{"compound": "GaN(10-10) with one NH2 on each top Ga and one H on each top N, after adsorption of 6.1 HCl per nm²", "system": "A = 0.99 nm² per surface cell", "method": "r²SCAN+rVV10", "pre-modification mean Bader charge of surface N that becomes bonded to 1 added H [e]": -1.31, "⟨q_Bader⟩ after modification, surface N coordinated by 1 added H [e]": -1.30}
{"compound": "amorphous HfO2 with 6.7 OH groups/nm²", "system": "C atom (bonded to 2 H, N and C; one of 2 alike) of intact adsorbed SiH3(NEt2), coverage 0.84 × 10¹⁴ cm⁻²", "method": "HSE06 ΔSCF on r²SCAN+rVV10 geometries", "remark": "not checked against measurements; one small patch, and a learned potential made the glass", "core-level C 1s binding-energy shift (relative to C bonded to 2 H, N and C in gaseous SiH3(NEt2)) [eV]": -0.96}
{"compound": "V2AlC", "space_group": "P63/mmc, no. 194", "system": "Sb diffusion via vacancies, replacing aluminum, with an aluminum-site vacancy as its partner", "method": "DFT-r2SCAN", "local magnetic moment on Sb in the most stable configuration [μ_B]": 0, "ground-state relaxation volume [Å3]": 3.3, "shortest Sb–V interatomic distance in the most stable configuration [Å]": 2.68, "shortest Sb–Al interatomic distance in the most stable configuration [Å]": 2.89}
{"compound": "amorphous Al2O3 sandwiched between Mo(110) electrodes with 6.2 additional O atoms/nm²", "system": "O atom (bonded to 2 Al at 1.70 to 1.72 Å with an angle of 142°; 3.1 Å from the defect's centre; 2.7 Å into the amorphous Al2O3 from the electrode's outer plane) at Si on Mo's site (0.3 Å into the electrode from the electrode's outer plane) in a stack", "method": "LAK ΔSCF on r²SCAN geometries", "remark": "atoms' shifts narrowly missed their lab check; one small model of the interface; the stack has a lower, rebuilt form; the oxide's binding energies are probably too high", "O 1s XPS peak position in binding energy (EF = 0, calibrated to one measured peak) [eV]": 530.28}
{"compound": "HfZrO4", "space_group": "Pc, no. 7", "system": "Ga-La pair (Ga_Hf–La_Zr), polar orthorhombic phase, Hf and Zr in alternate (001) planes, charge -1, spin 1/2, about C1 symmetry, nucleus: Zr with 7 O at 2.05 to 2.30 Å, 2.15 Å from the atom with the most spin", "method": "DFT-HSE06", "remark": "this charge is never the stable one; the isotropic part is numerically unsure by about 3 MHz; the isotropic part lacks core polarization", "smallest-magnitude principal value of the ⁹¹Zr hyperfine tensor [MHz]": 13.7, "A(⁹¹Zr) principal value (middle in magnitude) [MHz]": 14.8, "largest-magnitude principal value of the ⁹¹Zr hyperfine tensor [MHz]": 15.3}
{"compound": "clean rutile TiO2 (110) surface", "system": "ordered monolayer of the phosphonic acid C12H11O3P (R-PO(OH)2 → RPO3H* + H*, R = biphenyl-4-yl, H* on a surface anion)", "method": "r²SCAN+rVV10 on rev-vdW-DF2 geometries", "remark": "this kind of calculation missed its lab check; sensitive to the slab's thickness; at one density or more, not every molecule is bonded to the surface; at one density or more, protons moved, so the layer isn't quite the equation's product", "grafting density giving the lowest per-molecule energy (of 2.61, 3.49 and 5.23) [molecules/nm²]": 2.61}
{"compound": "amorphous indium zinc oxide with an atomic In:Zn ratio of 2:1", "system": "O atom (bonded to 2 In and 2 Zn; 2.96 Å from the defect) at interstitial H (charge -1; as H on metal; nearest metals In at 1.9 Å, In at 2.0 Å, In at 2.2 Å, In at 3.0 Å and Zn at 3.3 Å)", "method": "DFT-r2SCAN", "remark": "such values missed their lab check; a learned potential made the glass; usually not the lowest form at this charge; includes a lasting rearrangement of the glass", "¹⁷O C_Q [MHz]": -2.43, "electric field gradient asymmetry parameter": 0.56}
{"compound": "the reaction MoO2Br* → MoOBr* + O* on Si-terminated Mo5Si3(110)", "method": "rev-vdW-DF2", "remark": "this method puts whole depositions too far uphill", "reaction energy at infinite separation of the adsorbed species [eV]": -0.38}
{"compound": "β-Si3N4(0001) with 6.0 NH2 and 6.0 NH per nm²", "system": "reaction N-Si(SiCl3)(NH2)2* + NH3 → N-Si(NH2)3* + SiHCl3 (co-reactant's ligand exchange; following N-H* + Si2Cl6 → N-Si(SiCl3)Cl2* + HCl and then N-Si(SiCl3)Cl2* + NH3 → N-Si(SiCl3)Cl(NH2)* + HCl and then N-Si(SiCl3)Cl(NH2)* + NH3 → N-Si(SiCl3)(NH2)2* + HCl; the grafted Si is bonded to one NH of the surface; SiCl3 = trichlorosilyl), 1.50 nm² cell", "method": "transition-state theory on HSE06-D3(BJ)//r²SCAN+rVV10", "remark": "r2SCAN+rVV10 missed its lab check on barriers", "log10(k/s⁻¹) from the adsorbed state at 300 °C": 4.5, "log10(k/s⁻¹) from the adsorbed state at 400 °C": 5.4}
{"compound": "amorphous mixed oxide of indium, gallium and zinc in the atomic proportions 2:3:1", "system": "Ga atom (bonded to 4 O; 2.53 Å from the defect) at interstitial H (charge -1; as H on metal; nearest metals Ga at 1.5 Å, Ga at 2.5 Å, Ga at 2.7 Å, In at 2.9 Å and In at 3.2 Å)", "method": "LAK on r²SCAN geometries", "remark": "such values missed their lab check; a learned potential made the glass; usually not the lowest form at this charge", "⁷¹Ga quadrupolar coupling constant C_Q [MHz]": -22.5}
{"compound": "clean wurtzite ZnO(10-10)", "system": "surface Zn atom (bonded to 3 O, and to O of the adsorbate; level with the adsorbate-free surface's top heavy atom) beside the adsorbed product of the step MeOH → OMe* + H* (MeOH dissociates at a bond to H), coverage 0.75 × 10¹⁴ cm⁻²", "method": "HSE06 ΔSCF on r²SCAN+rVV10 geometries", "remark": "its calibration, in a metal, may not carry over; the product may have lower forms", "Zn 2p3/2 BE (vs. E_vac of the adsorbate-free surface, one-point calibration to experiment) [eV]": 1026.80}
{"compound": "reaction Mo(Cp)* → Mo* + (Cp)* on Mo/Si-terminated tetragonal MoSi2(110)", "method": "optB88-vdW//rev-vdW-DF2", "remark": "the same calculation in rev-vdW-DF2 missed its lab check; DFT didn't follow the whole path", "activation energy from the adsorbed reactant [eV]": 2.19}
{"compound": "InAlP2:S (space group P-4m2) with S substituting 6.25% of P, [S_P] = 1.4×10²¹ cm⁻³", "system": "ordered alloy, neutral dopants in a periodic supercell, undoped r2SCAN lattice parameters, without SOC", "method": "TASK on r²SCAN geometries", "remark": "the same calculation in HSE06 missed its lab check; the band edge that is followed isn't the host's outermost in this method", "computed Δ(EC − EV) on doping for the host-like band edges [eV]": 0.007}
{"compound": "Mn adatom on monolayer MoS2, biaxial tensile strain ε = 3%, single-adatom limit", "method": "rev-vdW-DF2", "remark": "the same calculation in r2SCAN+rVV10 missed its lab check on metal adatoms; functionals disagree on its spin", "adsorption energy referenced to the isolated gas-phase atom (negative if bound) [eV]": -1.449}
{"compound": "amorphous InGaZnO4 capped with amorphous Al2O3", "system": "O atom (bonded to 1 W at 1.82 Å, 1 Ga at 1.94 Å and 1 In at 2.40 Å; bonded to the added W; 2.5 Å into the amorphous InGaZnO4 from the interface) at W on Ga's site with added F (charge +2; at the interface) in a stack", "method": "r²SCAN ΔSCF on HSE06 geometries", "remark": "atoms' shifts narrowly missed their lab check; one small model of the interface; includes a wider rearrangement of the stack; atoms move off their sites", "XPS binding-energy shift of O 1s from the same atom's defect-free value [eV]": 1.58}
{"compound": "Cl_O-doped MgZnO2 (Pmc21) at 3.12% site fraction, 1.3×10²¹ Cl/cm³", "system": "ordered alloy, periodic array of neutral dopants, site beside 2 Mg and 2 Zn, at the undoped r2SCAN lattice, site symmetry m, no spin-orbit coupling", "method": "TASK on r²SCAN geometries", "remark": "the same calculation in HSE06 missed its lab check; another form is close in energy, and other methods may prefer it", "computed Δ(EC − EV) on doping for the host-like band edges [eV]": -0.014}
{"compound": "surface reaction CH3OH(ads) → CH3O(ads) + H(ads) on Mo(110) precovered with 2.3 ethylcyclopentadienyl groups per nm²", "system": "lateral cell area: 1.75 nm²", "method": "RPBE//rev-vdW-DF2", "remark": "the reactant is unbound in this method, so this means little", "activation energy from the adsorbed reactant [eV]": 0.79}
{"compound": "a 6-layer stack of WSe2 in AbA CaC AbA BcB CaC AbA stacking", "system": "sites lettered from the bottom, anions in capitals", "method": "rev-vdW-DF2", "remark": "not checked against measurements; sensitive to the choice of valence shells", "interplanar spacing across the van der Waals gap between layers 1 and 2 from the bottom [Å]": 3.184, "interplanar spacing across the van der Waals gap between layers 2 and 3 from the bottom [Å]": 3.184, "interplanar spacing across the van der Waals gap between layers 3 and 4 from the bottom [Å]": 3.185, "interplanar spacing across the van der Waals gap between layers 4 and 5 from the bottom [Å]": 3.184, "interplanar spacing across the van der Waals gap between layers 5 and 6 from the bottom [Å]": 3.184}
{"compound": "BP(100) slab", "space_group": "F-43m, no. 216", "system": "18.1 Å slab, cut between atomic planes 1.13 Å apart, with P outermost on one side and B on the other, reconstructed in a cell of 3.21 × 6.41 Å, on the side cut with B outermost, for the P atom 0.71 Å below the outermost atom", "method": "DFT-r2SCAN", "remark": "may depend on the slab's thickness", "Bader effective charge Q [e]": -0.99, "minimum P-B distance [Å]": 1.898}
{"compound": "diamond (Fd-3m) with Tl on 1.56% of the C sites (2.8×10²¹ cm⁻³)", "system": "periodic array of neutral dopants, at the undoped r2SCAN lattice, no spin-orbit coupling", "method": "DFT-r2SCAN", "remark": "not checked against measurements; the valence band edge is ill-defined", "computed E − E_VBM of the second-lowest minority-spin impurity band in the gap, band average [eV]": 1.24, "computed onset of the second-lowest minority-spin impurity band within the bandgap above E_VBM [eV]": 1.09, "computed second-lowest minority-spin in-gap impurity band, top above E_VBM [eV]": 1.53, "filling fraction of the second-lowest in-gap impurity band in the minority-spin channel [%]": 52, "Tl share of the second-lowest minority-spin impurity band in the gap [%]": 26, "fraction of the second-lowest minority-spin in-gap impurity band localized on the neighbors of Tl [%]": 36}
{"compound": "α-cristobalite SiO2(101) with 4.9 single silanols per nm²", "system": "band of the bend of OH bonded to Hf and Si (mixed with the Hf-O stretch of OH bonded to Hf; the lower in wavenumber of 2 such; one mode per cell) at the reacting site after the step Hf-O-H* + InMe3 → Hf-O-InMe2* + CH4 (earlier: HfCl4 binds at O-H and loses Cl as HCl, then H2O replaces the grafted group's Cl with OH, releasing HCl (three times)), 1.6 nm² cell", "method": "rev-vdW-DF2", "remark": "not checked against measurements; the product may have lower forms; less sure, as it couples to atoms that were held", "absolute IR intensity A per cell (E-field perpendicular to the surface) [km/mol]": 11}
{"compound": "amorphous Al2O3 on amorphous InGa3Zn2O8", "system": "Zn atom (bonded to 3 O at 1.98 to 2.23 Å and 1 Ga at 2.56 Å; 1.5 Å from the defect's centre; 6.5 Å into the amorphous InGa3Zn2O8 from the interface) at an O vacancy (charge 0; 6.5 Å into the amorphous InGa3Zn2O8 from the interface) in a stack", "method": "PBEsol ΔSCF on HSE06 geometries", "remark": "atoms' shifts narrowly missed their lab check; one small model of the interface", "XPS binding-energy shift of Zn 2p from the same atom's defect-free value [eV]": -0.17, "initial-state term of ΔEB(Zn 2p) relative to the same atom in the defect-free model [eV]": 0.53, "final-state (screening) contribution to the Zn 2p binding energy shift relative to the same atom in the defect-free structure [eV]": -0.70}
{"compound": "Si(100)-(2×1), with one F on each dimer atom", "system": "etch step (*Si)2(*SiF)SiF + F2(g) → (*Si)(*SiF)SiF2 + *SiF (F2 breaking the Si-Si back bond; biaxially strained by -2%), 1.14 nm² cell", "method": "r²SCAN+rVV10", "remark": "not checked against measurements", "product energy relative to the separated reactants [eV]": -7.09}
{"compound": "amorphous indium zinc oxide with an atomic In:Zn ratio of 1:1", "system": "In atom (bonded to 6 O; 3.55 Å from the defect) at an O vacancy holding two H (charge 0; as two H on metals; the missing O was bonded to 2 In and 2 Zn; nearest metals Zn at 2.0 Å, In at 2.1 Å, Zn at 2.5 Å, In at 2.7 Å and In at 3.4 Å)", "method": "DFT-r2SCAN", "remark": "not checked against measurements; a learned potential made the glass; the structure isn't a minimum in HSE06; with the core hole its sign may differ", "In 1s XPS binding energy shift (initial-state approximation) referenced to the mean of all In sites in the defect-free film [eV]": 0.35, "initial-state indium 1s core-electron binding energy minus that of the same atom without the defect [eV]": -0.15}
{"compound": "alpha-Al2O3", "space_group": "R-3c", "system": "interstitial Fe, net spin 2 μB at charge +2 and 3 μB at charge +1, in a metastable form at charge +2", "method": "DD-r²SCAN", "remark": "a lower electronic state was found", "offset ΔQ of the potential energy curve minima for charge states +2 and +1 [amu^½ Å]": 1.25, "largest shift in atomic position between the relaxed +2 and +1 charge states [Å]": 0.13}
{"compound": "ZnSe:Cl (F-43m, N_Cl = 6.9×10²⁰ cm⁻³, 3.12% of Se sites)", "system": "periodically repeated neutral dopants, lattice constants fixed at the undoped r2SCAN values, no SOC", "method": "TASK on r²SCAN geometries", "remark": "the same calculation in HSE06 missed its lab check", "computed bandgap shift of the undoped host with the same number of added electrons and a uniform compensating background [eV]": -0.043}
{"compound": "hexagonal BN", "system": "C atom occupying a N lattice site (C_N), total spin moment of 0 μB in the +1 charge state and 1 μB in the 0 charge state", "method": "HISS", "remark": "such values missed their lab check", "0 K emission peak width (FWHM) for capture of a CBM electron by the +1 charge state [eV]": 0.45}
{"compound": "HfAl2O5 glass", "system": "reaction Hf-O + H2 → Hf-H + H-O of one molecule with one Hf-O bond, one representative bond of length 2 Å between the attacked Hf (bound to 7 O) and the departing O (bound to 1 Al and 2 Hf, at 103° and 121° to the bond)", "method": "PBE0-D3(BJ) on r²SCAN+rVV10 geometries", "remark": "not checked against measurements; a learned potential made the glass; the search is unsure in glasses with a metal", "pre-reaction complex (PRC) formation energy from the free gas molecule and the empty glass host [eV]": 0.64}
{"compound": "interstitial O near the Al2O3/GaN(0001) interface", "system": "0.1 Å into the amorphous Al2O3 from interface 2, the N face, (000-1), of GaN against Al2O3, bonded to 3 Al at charge 0, bonded to 3 Al at charge -2", "method": "DFT-HSE06", "remark": "one site in one model; includes a wider rearrangement of the stack; the defect moves or rebonds away from this site; not converged with the cell's size; its depth differs with its charge; this method missed its lab check", "trap energy ET − EV for the 0/-2 transition, with respect to the GaN valence band [eV]": 1.55, "thermodynamic transition level (0/-2), energy below the conduction band edge of GaN [eV]": 1.66, "ε(0/-2) − E_VBM, a-Al2O3 [eV]": 2.82, "trap depth below the conduction band of amorphous Al2O3, 0/-2 transition [eV]": 2.62}
{"compound": "amorphous mixed oxide of indium, gallium and zinc in the atomic proportions 5:1:3", "system": "O atom (bonded to 1 In, 1 Ga and 2 Zn; 2.60 Å from the defect) at an O vacancy holding two H (charge 0; as two H on metals; the missing O was bonded to 2 In and 2 Zn; nearest metals In at 2.1 Å, Zn at 2.3 Å, In at 2.4 Å, Zn at 2.6 Å and Zn at 3.7 Å)", "method": "DFT-r2SCAN", "remark": "not checked against measurements; a learned potential made the glass; with the core hole its sign may differ", "O 1s XPS binding energy shift (initial-state approximation) referenced to the mean of all O sites in the defect-free film [eV]": 0.43, "initial-state oxygen 1s core-electron binding energy minus that of the same atom without the defect [eV]": 0.25}
{"compound": "NH3-mediated Si–N bond hydrolysis in Si(CH3)(OH)2–NHSiH3 (SiCN cluster model) in water", "system": "plus 3 explicit H2O, etchant conc. 1 M, proceeding associatively", "method": "PBE0-D3(BJ)/SMD//B3LYP-D4", "remark": "this method missed its lab check; ωB97M-V's Si-N barriers are far below those from measured etch rates", "Gibbs free energy of activation ΔG‡ at 25 °C for the greatest climb from the reactants or any previously reached minimum [kJ mol⁻¹]": 74.8, "decadic logarithm of the Eyring–Polanyi rate per bond in s⁻¹ at 25 °C with etchant at 1 mol dm⁻³": -0.3}
{"compound": "amorphous In-Ga-Zn oxide (In:Ga:Zn = 1:2:1)", "system": "O atom (neighbours Zn at 1.92 Å (which has 4 O), Ga at 1.99 Å (5 O), Ga at 2.09 Å (6 O), In at 2.18 Å (6 O)), defect-free, quenched sample 8, 1 eV broadening, energy scale calibrated to ZnO's measured peak", "method": "r²SCAN with a full core hole", "remark": "such values missed their lab check; a learned potential made the glass", "X-ray absorption onset E_onset at the O K edge (0.25 Mb criterion) [eV]": 532.32, "O K-edge XAS centroid (528–548 eV) [eV]": 538.84, "position of the 1st of 2 absorption peaks at the O K edge [eV]": 533.8, "E_peak (O K-edge XAS, 2nd of 2 peaks) [eV]": 539.4}